Calculated properties

Calculations on CoInPdZn [F-43m] (at a pressure of 4 GPa) with PBE yield a density of states at the Fermi level of 0.934 states/eV per atom, a mean Fermi velocity of 3.343 10⁵ m/s, a spin polarisation near the Fermi level of -55.57 % and a largest spin moment on one atom of 1.069 μB.
With PBE, we obtain for Fe2Co3Ni [Cm] (+2.25% biaxial strain in the (100) plane) a density of states at the Fermi level of 0.918 states/eV per atom, a spin polarisation near the Fermi level of -66.85 %, a largest spin moment on one atom of 2.669 μB and a mean in-plane stress, positive in tension of 6.449 GPa.
With r2SCAN, we obtain for C2MoTa [P-6m2] (at a pressure of 3 GPa) a density of states at the Fermi level of 0.355 states/eV per atom and a mean Fermi velocity of 4.904 10⁵ m/s.
With PBE, we obtain for NbO6Sc2Sr [R32] (at a pressure of 1.5 GPa) a density of states at the Fermi level of 0.635 states/eV per atom.
Calculations on PbSiGe2 [P3m1] (+1.5% biaxial strain in the (0001) plane, other dimensions held) with PBE yield a density of states at the Fermi level of 0.257 states/eV per atom, an energy relative to the unstrained cell of 3.903 meV/atom and a mean in-plane stress, positive in tension of 1.598 GPa.
Calculations on CuNiV [Imm2] (+1.5% uniaxial strain parallel to [001]) with LDA yield a density of states at the Fermi level of 0.671 states/eV per atom, a mean Fermi velocity of 3.531 10⁵ m/s, an energy relative to the unstrained cell of 2.166 meV/atom and a uniaxial stress, positive in tension of 4.042 GPa.
With LDA, we obtain for CoHfSi2V [I-4m2] a density of states at the Fermi level of 0.686 states/eV per atom, a spin polarisation near the Fermi level of -15.25 % and a largest spin moment on one atom of 0.733 μB.
Calculations on RhSn [P63/mmc] with r2SCAN yield a density of states at the Fermi level of 0.332 states/eV per atom and a mean Fermi velocity of 8.594 10⁵ m/s.
Calculations on MoNbSSe3 [P3m1] (under biaxial strain of +1.5% in the (0001) plane) with PBE+D3(BJ) yield a density of states at the Fermi level of 0.516 states/eV per atom, an energy relative to the unstrained cell of 6.168 meV/atom and a mean in-plane stress, positive in tension of 3.202 GPa.
With AM05, we obtain for AsNbSe4 [Cmmm] a density of states at the Fermi level of 0.256 states/eV per atom.
With PBE, we obtain for MnCo [P4/mmm] (-3% biaxial strain in the (110) plane) a density of states at the Fermi level of 1.036 states/eV per atom, a mean Fermi velocity of 3.838 10⁵ m/s, a spin polarisation near the Fermi level of 41.08 % and a largest spin moment on one atom of 0.975 μB.
With PBE, we obtain for Ni2PAs [C2/m] (at 2 GPa) a density of states at the Fermi level of 0.430 states/eV per atom.
Calculations on NbZrCN [P4/mmm] (at 16 GPa) with LDA yield a density of states at the Fermi level of 0.332 states/eV per atom and a mean Fermi velocity of 8.215 10⁵ m/s.
Calculations on Ni6PSn2 [P-62m] with PBEsol yield a density of states at the Fermi level of 0.264 states/eV per atom.
With WC, we obtain for TaWAl [P-6m2] a density of states at the Fermi level of 0.620 states/eV per atom and a mean Fermi velocity of 4.922 10⁵ m/s.
Calculations on C2NbSi [P-4m2] with LDA yield a density of states at the Fermi level of 0.658 states/eV per atom and a mean Fermi velocity of 3.440 10⁵ m/s.
With PBE, we obtain for Ni2Ru [Fm-3m] a density of states at the Fermi level of 1.445 states/eV per atom, a spin polarisation near the Fermi level of -19.98 % and a largest spin moment on one atom of 1.497 μB.
Calculations on anti-CdI2-type silver oxide (+2% uniaxial strain parallel to [11-20]) with PBE yield a density of states at the Fermi level of 0.683 states/eV per atom, a mean Fermi velocity of 3.524 10⁵ m/s, an energy relative to the unstrained cell of 0.666 meV/atom and a uniaxial stress, positive in tension of 0.822 GPa.
With r2SCAN, we obtain for Pb2ZrNbO6 [Pmm2] a density of states at the Fermi level of 0.254 states/eV per atom.
Calculations on BSi2Ta6 [P-62m] with PW91 yield a density of states at the Fermi level of 0.979 states/eV per atom.
With PBEsol, we obtain for nickel [Fm-3m] a density of states at the Fermi level of 1.611 states/eV per atom, a mean Fermi velocity of 3.047 10⁵ m/s, a spin polarisation near the Fermi level of -79.24 %, a shear modulus (Hill average) of 109.9 GPa, a Young's modulus (Hill average) of 284.0 GPa and an elastic constant C11 of 317.5 GPa. In the lab, Ni (Fm-3m) shows a shear modulus of 76 GPa (fcc), a Young's modulus of 207 GPa (fcc, average) and a C11 of 245 GPa (single crystal, 300 K).
Calculations on Ge2PtZn [P-3m1] with PBE yield a density of states at the Fermi level of 0.414 states/eV per atom and a mean Fermi velocity of 7.588 10⁵ m/s.
Calculations on GeNi2Si [Pmc21] (-3.6% axial strain along [100] at fixed cross-section) with r2SCAN yield a density of states at the Fermi level of 0.289 states/eV per atom.
With LDA, we obtain for aluminum diboride [P6/mmm] a density of states at the Fermi level of 0.119 states/eV per atom.